Simulation summary

At the r2SCAN+rVV10 level, the etch step (*O)3Si(OCH3) + HF(g) + NH3(g) → (*O)3SiF + CH3OH(g) + NH3(g) (HF replacing OCH3, with NH3 as the proton's relay) on α-cristobalite SiO$_{2}$ (101) slab, OCH$_{3}$ coverage 4.9 nm⁻² (1.63 nm² slab model) (remark: the saddle covers only part of the step) shows a zero-point correction to the activation barrier (from the adsorbed state) of -0.01 eV and a zero-point correction to the transition-state energy (relative to the separated reactants) of 0.16 eV.